crystal & space group & system & theory & remark & result \\
\hline
Sr7Pt3 & P63mc & - & r2SCAN meta-GGA & - & K_0 28 GPa \\
Mg4CdSe5 & P3m1 & temperature: 900, carriers: electrons, doping: 19 & r2SCAN meta-GGA & - & AMSET input longitudinal modulus 72 GPa \\
ScHfSb & P4/nmm & - & r2SCAN+rVV10, for the best-conducting or the mean polarisation & above a zero of ε1 at 1.26 eV that is too damped to count & ħω_p of the lowest plasmon (most conductive polarisation or polarisation average) 16.93 eV \\
MgNb2N3 & P63/mcm & - & r2SCAN meta-GGA & - & ΔH_f -1.38 eV/atom \\